DFT results

compound	space group	functional	result
Ca-Zr-Pt-Ga compound Ca2ZrPt4Ga3	P-4m2	r2SCAN	B0 118 GPa
Y8AsP3Te4	R-3m	r2SCAN+rVV10	G-modulus 50.4 GPa; modulus of elasticity in tension 124 GPa; Poisson ratio 0.23; ρ_calc 5.56 g/cc; bulk modulus −V(∂P/∂V) 77.6 GPa; elastic anisotropy index Aᵁ 0.81